We ran vdW-DF-cx on monoclinic Fr₃YLu₂S₆ in C2/m (remark: doubtful: it includes the strain energy of another functional's geometry) and found that its excess enthalpy over a mechanical mixture of R-3m FrLuS₂ and R-3m FrYS₂ is 0.637 meV atom⁻¹.